Simulation summary

With DFT (r2SCAN), we obtain for ordered CaNi₂As₁.₅P₀.₅ (P-4m2, No. 115) a ρλ product along the least favorable axis of 21.2 ×10⁻¹⁶ Ω m².

With DFT (r2SCAN), we obtain for SrHfCu₄Al₂ (P-6m2, No. 187) a ρλ product along the least favorable axis of 58.6 ×10⁻¹⁶ Ω m² and a spin polarization of the current of -10 %.

Calculations on CaNi₄Sn₂ (I4/mcm, No. 140) with DFT (r2SCAN) yield a ρλ product along the least favorable axis of 21.1 ×10⁻¹⁶ Ω m².

With DFT (r2SCAN), we obtain for TiV2Fe (Immm) a ρλ product along the least favorable axis of 15.3 ×10⁻¹⁶ Ω m².

With DFT (r2SCAN), we obtain for Pd₅Sn₇ (C2, No. 5) a ρλ product along the least favorable axis of 35.9 ×10⁻¹⁶ Ω m².

Calculations on ScMgCu₄Zn₂ (P4/mmm, No. 123) with DFT (r2SCAN) yield a ρλ product along the least favorable axis of 10.4 ×10⁻¹⁶ Ω m².

Calculations on Mg16TaAl12 (R3m) with DFT (r2SCAN) yield a ρλ product along the least favorable axis of 28.4 ×10⁻¹⁶ Ω m².

Calculations on Cu₂PdTe₄ (Imma, No. 74) with DFT (r2SCAN) yield a ρλ product along the least favorable axis of 17.9 ×10⁻¹⁶ Ω m².